DFT results

formula & symmetry & system & method & remark & result \\
\hline
silicon nitride wet-etch step in which H2O cleaves the Si-N bond of the model cluster Si(OH)$_{2}$F-NHSiH$_{3}$ in aqueous solution & - & associative reaction in pure water with 3 more waters included explicitly & r2SCAN-D4/SMD//B3LYP-D4 & this method missed its lab check & Gibbs energy of the reactant complex relative to the separated reactants (25 °C) 4.5 kJ/mol; Gibbs energy of the first transition state relative to the separated reactants (Si-O forms, 25 °C) 31.9 kJ/mol; Gibbs energy of the first intermediate relative to the separated reactants (adduct, 25 °C) 22.8 kJ/mol; Gibbs energy of the second intermediate relative to the separated reactants (adduct, 25 °C) 35.0 kJ/mol; Gibbs energy of the third transition state relative to the separated reactants (H transfer, 25 °C) 42.5 kJ/mol; Gibbs energy of the third intermediate relative to the separated reactants (adduct, 25 °C) -0.9 kJ/mol \\
SiC & F-43m & Shockley partial of 30° character, Burgers vector 1/6⟨112⟩, line along ⟨110⟩, glide plane (111), core structure: glide set, with its core atoms paired along the line, dipole array with cores 15 Å apart & DFT-r2SCAN & not checked against measurements & smallest bond angle (at the Si core) 91 degrees; largest bond angle (at the Si core) 124 degrees; lowest change in an atom's Voronoi volume from the bulk (at the Si core) -4.6 %; highest change in an atom's Voronoi volume from the bulk (at the Si core) 11.9 % \\